Computed values

With DFT (r2SCAN), we obtain for CaSnC2O6 [P-1] a magnetization M of 0.00 Bohr magnetons per atom.
With r2SCAN+rVV10, we obtain for cobalt titanium tungsten sulfide (CoTiW2S6) [P312] (remark: the magnetic order is undecided) a magnetization M of 0.07 Bohr magnetons per atom.